Q: What does DFT (r2SCAN) give for cubic C2Co6GaMg in Fm-3m (NM calculation)?
A: The average DOS within approximately ±0.2 eV of the Fermi level is 0.785 states/eV per atom and the relative energy (reference: run with ferromagnetic initial moments) is 73.94 meV per Co atom.